Formula  Symmetry  System  Functional  Remark  Result  expt.
monoclinic PdSeBr  C2/m  on the lattice of PdSBr  MS2  doubtful  mh* (harmonic average over directions) 1.352 m₀  -
monoclinic CCl3F3Ge  C2/m  on the lattice of CCl3F3Si  rVV10  -  mh* (harmonic average over directions) 2.635 m₀  -
triclinic C16H4Cl4N4  P-1  at 2 GPa  r2SCAN+D3(BJ)-ATM  doubtful  mh* (harmonic average over directions) 1.540 m₀  -
orthorhombic KCO2H  Cmcm  -2% biaxial strain in the (100) plane  DFT-PBEsol  -  mh* (harmonic average over directions) 2.487 m₀; median energy of optical transitions 12.00 eV; energy relative to the unstrained structure 1.517 meV per atom; mean in-plane stress (negative in compression) -0.681 GPa  -
tetragonal ULi4O5  I4/m  -  DFT-r2SCAN  doubtful  mh* (harmonic average over directions) 4.212 m₀  -
orthorhombic selenium monoxide (SeO)  Ama2  -  r2SCAN-L  -  mh* (harmonic average over directions) 0.676 m₀  -
tetragonal Ag2KPO4  I-42m  -  DFT-PBEsol  -  mh* (harmonic average over directions) 1.090 m₀  -
RbMgLiTe2  I-4m2  -  TM  -  mh* (harmonic average over directions) 0.791 m₀  -
r-boron nitride  R3m  -  DFT-r2SCAN  -  mh* (harmonic average over directions) 0.931 m₀  -
hexagonal BiLiBa  P63/mmc  -  DFT-PBEsol  -  mh* (harmonic average over directions) 0.106 m₀  -
trigonal SiSeO  P31  -  TASK  -  mh* (harmonic average over directions) 1.041 m₀  -
spinel zinc gallium oxide  -  +1.5% biaxial strain in the (001) plane, other dimensions held  DFT-HSE06  doubtful  mh* (harmonic average over directions) 1.506 m₀  -
AuZrPO5  C2/c  on the lattice of AgZrPO5  DFT-PBEsol  -  mh* (harmonic average over directions) 2.851 m₀  -
orthorhombic Zn6Mg2Cs2As3P3  Fmm2  Fmm2 order with 57% unlike pairs  DFT-r2SCAN  -  mh* (harmonic average over directions) 0.362 m₀; total energy with respect to the C2 configuration with 73% unlike-atom pairs -5.120 meV per atom  -
monoclinic HfSnBr6  C2/m  -  rev-vdW-DF2  doubtful  mh* (harmonic average over directions) 0.465 m₀  -
trigonal SnPb5S3Te3  P3m1  +2.4% uniaxial strain along [0001], other dimensions held  DFT-r2SCAN  -  mh* (harmonic average over directions) 0.505 m₀; energy relative to the unstrained structure 2.480 meV per atom; axial stress under uniaxial loading (tensile positive) 1.008 GPa  -
PtN2  Pa-3  +0.8% biaxial strain in the (001) plane  HISS  doubtful  mh* (harmonic average over directions) 0.291 m₀  -
rhombohedral Tl2PbSe2O8  R-3m  -  DFT-PBEsol  doubtful: two programs disagree under PBEsol  mh* (harmonic average over directions) 2.554 m₀  -
rhombohedral CB4Cl6O  R3m  -  DFT (LDA)  -  mh* (harmonic average over directions) 4.615 m₀  -
tetragonal Zn4MgSTe4  I-4m2  +3% uniaxial strain along [110]  DFT-r2SCAN  -  mh* (harmonic average over directions) 0.304 m₀; energy relative to the unstrained structure 3.254 meV per atom; axial stress under uniaxial loading (tensile positive) 1.332 GPa  -
tetragonal carbon disulphide (CS2)  P42/mnm  at 0.5 GPa  TM  doubtful  mh* (harmonic average over directions) 1.046 m₀  -
CIN  P4/nmm  -  OFR2  doubtful  mh* (harmonic average over directions) 2.009 m₀  -
rhombohedral Al4ZnAs4Se  R3m  -  SG4  -  mh* (harmonic average over directions) 0.282 m₀  -
monoclinic arsenic(III) telluride  -  +1.5% shear strain between [001] and [010]  rev-vdW-DF2  -  mh* (harmonic average over directions) 0.128 m₀; energy relative to the unstrained structure 0.800 meV per atom; τ_shear 0.594 GPa  unstrained As2Te3 (C2/m): hole mass = 0.5 m_e